First-principles data

gas-phase dissociative electron attachment e⁻ + MgMe(NH2) → Mg(NH2)⁻ + CH3 by r²SCAN-D4//ωB97X-D3(BJ) (remark: not checked against measurements) → thermodynamic threshold energy at 0 K 1.55 eV
gas-phase dissociative electron attachment e⁻ + nPrNH2 → CH3CH2CHNH2 + H⁻, parent molecule: propylamine by PBE0-D3(BJ)//ωB97X-D3(BJ) (remark: not checked against measurements) → thermodynamic threshold energy at 0 K 3.10 eV